Within rev-vdW-DF2, the band of the rock of CH3 bonded to Si (mixed with the antisymmetric Si-C stretch of CH3 bonded to Si; the 2nd highest in wavenumber of 3 such; 2 modes per cell) at the reacting site before the step O-SiMe3* + ZnEt2 → O-ZnEt* + SiMe3Et (earlier: SiMe3(NMe2) binds at O-H and loses NMe2 as HNMe2) on α-cristobalite SiO2(101) with 4.9 single silanols per nm² (1.6 nm² cell) (remark: not checked against measurements) is found to have an out-of-plane IR intensity per cell of 0.2 km/mol.